Computed values

Q: What does r2SCAN give for Ba2Zr6O13 in C2/m?
A: The shear modulus of elasticity is 48.5 GPa, the Young's modulus of elasticity is 128 GPa, the Poisson ratio (ν) is 0.32, the density is 5.34 g/cm3, the bulk modulus −V(∂P/∂V) is 114 GPa and the universal anisotropy is 0.85.

Task: estimate the r2SCAN result for Y2Ir2Sn in Immm.
Answer: shear modulus of elasticity 44.5 GPa, Young's modulus of elasticity 120 GPa, Poisson ratio (ν) 0.34, density 10.5 g/cm3, bulk modulus −V(∂P/∂V) 126 GPa and universal anisotropy 0.88

Task: estimate the r2SCAN result for Li4WO5 in P-1.
Answer: shear modulus of elasticity 61.6 GPa, Young's modulus of elasticity 152 GPa, Poisson ratio (ν) 0.23, density 5.48 g/cm3, bulk modulus −V(∂P/∂V) 92.4 GPa and universal anisotropy 1.9

Task: estimate the r2SCAN result for Ca2Ir4GaGe3 in P-4m2.
Answer: shear modulus of elasticity 46.2 GPa, Young's modulus of elasticity 126 GPa, Poisson ratio (ν) 0.36, density 10.5 g/cm3, bulk modulus −V(∂P/∂V) 147 GPa and universal anisotropy 0.16

Task: estimate the r2SCAN result for TiVCoAl in F-43m.
Answer: shear modulus of elasticity 104 GPa, Young's modulus of elasticity 255 GPa, Poisson ratio (ν) 0.22, density 5.66 g/cm3, bulk modulus −V(∂P/∂V) 154 GPa and universal anisotropy 0.09

Task: estimate the r2SCAN result for VWMo4 in Cmmm.
Answer: shear modulus of elasticity 123 GPa, Young's modulus of elasticity 320 GPa, Poisson ratio (ν) 0.30, density 11.2 g/cm3, bulk modulus −V(∂P/∂V) 270 GPa and universal anisotropy 0.25

Q: What does r2SCAN give for ordered BeSe0.5S0.5 in I-42d?
A: The shear modulus of elasticity is 63.2 GPa, the Young's modulus of elasticity is 153 GPa, the Poisson ratio (ν) is 0.21, the density is 3.40 g/cm3, the bulk modulus −V(∂P/∂V) is 88.1 GPa and the universal anisotropy is 0.36.

Task: estimate the r2SCAN result for BaAg8S5 in P2_1/m.
Answer: shear modulus of elasticity 14.4 GPa, Young's modulus of elasticity 39.5 GPa, Poisson ratio (ν) 0.37, density 6.58 g/cm3, bulk modulus −V(∂P/∂V) 52.2 GPa and universal anisotropy 0.16

Q: What does r2SCAN give for RhPtAl in Pnma?
A: The shear modulus of elasticity is 87.8 GPa, the Young's modulus of elasticity is 233 GPa, the Poisson ratio (ν) is 0.33, the density is 12.8 g/cm3, the bulk modulus −V(∂P/∂V) is 226 GPa and the universal anisotropy is 0.10.

Task: estimate the r2SCAN result for VWCr3 in Cmcm.
Answer: shear modulus of elasticity 110 GPa, Young's modulus of elasticity 269 GPa, Poisson ratio (ν) 0.23, density 9.87 g/cm3, bulk modulus −V(∂P/∂V) 165 GPa and universal anisotropy 0.32

Task: estimate the r2SCAN result for Zr6AlSb2 in P-62m.
Answer: shear modulus of elasticity 58.4 GPa, Young's modulus of elasticity 150 GPa, Poisson ratio (ν) 0.28, density 6.77 g/cm3, bulk modulus −V(∂P/∂V) 111 GPa and universal anisotropy 0.22

Task: estimate the r2SCAN+rVV10 result for C6H4Cl2N2NiO in P2/c.
Answer: shear modulus of elasticity 11.8 GPa, Young's modulus of elasticity 30.8 GPa, Poisson ratio (ν) 0.30, density 2.27 g/cm3, bulk modulus −V(∂P/∂V) 25.0 GPa and universal anisotropy 2.6